Computed values

crystal; symmetry; method; calculated largest Eg near the Fermi energy [eV]; calculated energy separation between the highest filled and lowest empty states [eV]; lab value
SiO2; P-1; HSE06@PBE; 7.475; 7.475; SiO2 (phase not stated): band gap 9.0 eV (indirect)